Computed values

Formula & Symmetry & Theory & Remark & Direct absorption onset at α = 1 μm⁻¹ [eV] & Calculated absorption threshold measured from the band-gap energy [eV] & Direct absorption onset at α = 10 μm⁻¹ [eV] & Direct optical absorption coefficient α at λ = 589 nm [per μm] & η$_{max}$ of an ideal 0.5 μm thick solar cell (direct transitions only) [%] \\
\hline
CsYMnSe$_3$ & Cmcm, #63 & r2SCAN+rVV10 shifted to the HSE06 gap & - & 3.17 & 0.18 & 3.27 & 0.00 & 3.1 \\
Mg$_2$Mn$_3$O$_8$ & C2/m, #12 & r2SCAN+U shifted to the HSE06 gap & - & 3.81 & 0.11 & 4.10 & 0.00 & 0.2 \\
PmOCl & P4/nmm & r2SCAN shifted to the HSE06 gap & 4f levels left out & 6.72 & 0.59 & 6.97 & 0.00 & 0.0 \\
La$_3$ONS$_2$ & C2/m, #12 & r2SCAN shifted to the HSE06 gap & - & 3.22 & 0.30 & 3.76 & 0.00 & 2.7 \\
C$_{34}$H$_{26}$Co$_2$N$_8$O$_{10}$ & P$\bar{1}$, #2 & r2SCAN+rVV10 shifted to the HSE06 gap & - & 3.96 & 0.03 & 4.12 & 0.00 & 0.0 \\
Rb$_6$I$_5$Br & C2/m, #12 & r2SCAN shifted to the HSE06 gap + SOC & - & 4.71 & 0.09 & 5.61 & 0.00 & 0.0 \\
KMnScS$_3$ & Cmcm, #63 & r2SCAN shifted to the HSE06 gap & - & 2.95 & 0.16 & 3.12 & 0.00 & 5.2 \\
BaZnB2O5 & C2 & r2SCAN shifted to the HSE06 gap & - & 5.98 & 0.52 & 7.38 & 0.00 & 0.0 \\